First-principles data

Al3 Co1 (space group P3̄m1, trigonal), neutral vacant Co site, 36-atom cell | r2SCAN | density of states within about 0.4 eV of the Fermi level 0.471 states/eV per atom | spin polarisation near the Fermi level -24.32 % | net spin moment of the cell 6.929 μB | largest spin moment on one atom 1.024 μB
Fe4 Ru1 V5 (space group P4/mmm, tetragonal), (110)-oriented surface, 8.1 Å film | r2SCAN (remark: doubtful) | calculated band gap 0.00 eV